First-principles data

When a free-standing (001) slab of polar orthorhombic (Pca21) Hf0.5Zr0.5O2 with 6 cation layers (polar axis c, Hf and Zr in alternate planes, 1×2 cell, with 1 × (F⁻ added on the positive face and O replaced by F on the negative face) per 53 Å² cell) is calculated with one-shot HSE06 on r²SCAN+rVV10 orbitals and geometries (remark: not checked against measurements), the E(parent bulk) − E(monoclinic P21/c bulk) is 66.7 meV per cation.

When a free-standing HfO2 slab (parent phase: tetragonal P42/nmc, orientation: (100), cation layers: 8) (indexed on a 3.6 × 3.6 × 5.2 Å cell, with 3 H2O taken up on each face per 37 Å² cell) is calculated with one-shot HSE06 on r²SCAN+rVV10 orbitals and geometries (remark: not checked against measurements), the E(parent bulk) − E(monoclinic P21/c bulk) is 155.5 meV per cation.